Compound	Case	Theory	avg. d(Mo–O_carboxyl) [Å]	Mean Mo–oxo bond distance [Å]	Average molybdenum–water bond length [Å]	Number of solute–H···OH₂ hydrogen bonds to the outer waters	Number of solute–outer water hydrogen bonds with the solute as acceptor
[MoO3(C2O4)(H2O)]²⁻ dianion in the aqueous phase	octahedral, singlet, ligand bound by 2 carboxyl O; ligand, in any protonation state: oxalate	B3LYP-D4/C-PCM with 12 explicit outer waters	2.189	1.747	2.382	2	8